Calculated properties

crystal & space group & system & functional & result \\
\hline
Si$_2$C & I4$_1$/amd & (110) surface, film thickness 4.6 Å & HSE03 & electron affinity 5.14 eV \\
Au$_3$Pd$_4$ & Immm & (110) surface, film thickness 11.4 Å & BEEF-vdW & work function 5.54 eV \\
Pb$_2$SrTe$_3$ & P$\bar{3}$m1 & - & LAK & mean electron effective mass 0.22 electron masses \\
SnPt$_9$Mn$_2$ & P4/mmm & Sn$_\text{Mn}$[0] defect, 24-atom supercell & PBEsol & density of states within about 0.4 eV of the Fermi level 0.696 states/eV per atom; spin polarisation near the Fermi level 29.25 %; net spin moment of the cell 13.06 μB; largest spin moment on one atom 3.862 μB \\